DFT results

At the RPBE//rev-vdW-DF2 level, splitting of CH3CH* into co-products CH3* and CH* on the (111) face of molybdenum shows an activation energy (E_a) relative to the adsorbed reactant state of 0.93 eV.
According to RPBE//rev-vdW-DF2, the reaction cyclo[C(CH2CH3)CH2CH2CHCHCH]* → cyclo[C(CH2CH3)CH2CHCHCHCH]* + H* on Ru(10-15) has an activation energy (E_a) relative to the adsorbed reactant state of 0.46 eV and an E_a,app (from the gas-phase reactant) of -0.94 eV.